First-principles data

crystal  space group  system  functional  largest In–ligand distance in the first coordination shell [Å]  strain perpendicular to the (001) plane [%]
In2Ga3As2Bi3  #44  (001)-plane biaxial strain: -1.5%  DFT (r2SCAN)  2.865  1.521